monoclinic Zn3SSeTe (Pm, No. 6), neutral V_Se defect (site 1 of 2), relative to the pure elements, supercell of 24 atoms
functional: HSE
ΔE<sub>f</sub>: 3.67 eV

B2 ScPd, neutral Va<sub>Pd</sub>, Sc-rich case, periodic cell with 32 atoms
functional: MACE-MPA-0 (machine-learned potential)
ΔE<sub>f</sub>: 0.40 eV

CaLaCuTe<sub>3</sub> (Cmcm, No. 63), neutral Cu<sub>i</sub>, 36-site supercell, all Δμ = 0 relative to the elemental phases
functional: GGA-PBEsol
ΔE<sub>f</sub>: 0.97 eV

Sr3Ta4O12 (Im-3), neutral B interstitial, 38-atom cell, from the pure elements
functional: r²SCAN
ΔE<sub>f</sub>: 3.83 eV

Ge<sub>5</sub>Si<sub>7</sub>C<sub>4</sub> (P1, No. 1), neutral Va<sub>Ge</sub> (site 4 of 5), 32-site supercell, all Δμ = 0 relative to the elemental phases
functional: BEEF-vdW
remark: doubtful: it includes the strain energy of another functional's geometry
ΔE<sub>f</sub>: -0.45 eV

GaAl<sub>5</sub>As<sub>6</sub> (P2, No. 3), neutral As<sub>i</sub>, 24-site supercell, all Δμ = 0 relative to the elemental phases
functional: GGA-PBEsol
ΔE<sub>f</sub>: 3.27 eV

Al<sub>4</sub>N<sub>2</sub>PAs (R3m, No. 160), neutral P<sub>As</sub>, 32-site supercell, all Δμ = 0 relative to the elemental phases
functional: r²SCAN
ΔE<sub>f</sub>: -0.66 eV

Au<sub>3</sub>In (Pm-3m, No. 221), neutral In<sub>Au</sub>, Au-rich case, periodic cell with 32 atoms
functional: HSE
remark: doubtful: it includes the strain energy of another functional's geometry
ΔE<sub>f</sub>: 0.69 eV

HfTi<sub>4</sub>N<sub>4</sub> (I4/m, No. 87), neutral Ti<sub>Hf</sub>, 36-site supercell, all Δμ = 0 relative to the elemental phases
functional: r2SCAN+SOC
remark: doubtful: it includes the strain energy of another functional's geometry
ΔE<sub>f</sub>: -0.26 eV

RbLiCdS<sub>2</sub> (C2/m, No. 12), neutral Va<sub>S</sub> (5-fold site), 30-site supercell, all Δμ = 0 relative to the elemental phases
functional: HSE
remark: doubtful: it includes the strain energy of another functional's geometry
ΔE<sub>f</sub>: 3.11 eV

NbAuAl (P6<sub>3</sub>/mmc, No. 194), neutral Va<sub>Au</sub>, 36-site supercell, all Δμ = 0 relative to the elemental phases
functional: r²SCAN
ΔE<sub>f</sub>: 2.32 eV

Mo2S2SeTe (P-6m2), neutral Te-on-S antisite (site 1 of 2), 36-atom cell, from the pure elements
functional: PET-OMat-S+D3(BJ) (machine-learned potential)
ΔE<sub>f</sub>: 0.97 eV

Ti<sub>6</sub>GaSn<sub>2</sub> (P31m, No. 157), neutral Va<sub>Sn</sub>, 27-site supercell, all Δμ = 0 relative to the elemental phases
functional: HSE
remark: doubtful: it includes the strain energy of another functional's geometry
ΔE<sub>f</sub>: 4.02 eV

MgCu3Zn9 (P-1), neutral Mg-on-Zn antisite (14-fold site), 26-atom cell, from the pure elements
functional: MACE-MPA-0 (machine-learned potential)
ΔE<sub>f</sub>: -0.13 eV

Ti<sub>4</sub>Pt<sub>3</sub>NiGe<sub>4</sub> (Amm2, No. 38), neutral Va<sub>Ge</sub> (next to 1 Ni, 3 Pt and 6 Ti), 24-site supercell, all Δμ = 0 relative to the elemental phases
functional: WC
remark: doubtful: it includes the strain energy of another functional's geometry
ΔE<sub>f</sub>: 4.27 eV

IrCo<sub>4</sub> (I4/mmm, No. 139), neutral Va<sub>Co</sub> (next to 12 Co), Co-rich case, periodic cell with 25 atoms
functional: GGA-PBEsol
ΔE<sub>f</sub>: 1.99 eV